Simulation summary

Crystal  Symmetry  Theory  Result
hexagonal Zn6Pt4La  P-6m2, no. 187  r2SCAN  electron occupation of the 5d subshell per lanthanum atom 2.3; occupied La 5d band center relative to the Fermi level -2.69 eV; electron occupation of the 4f subshell per lanthanum atom 0.2; occupied La 4f band center relative to the Fermi level -1.96 eV; electron occupation of the 5d subshell per platinum atom 9.3; occupied Pt 5d band center relative to the Fermi level -3.25 eV
orthorhombic Ca2AgO6As  Cmc2_1, no. 36  r2SCAN  electron occupation of the 2p subshell per oxygen atom 5.1; DOS-weighted average of E − E_VBM over occupied O 2p states -2.05 eV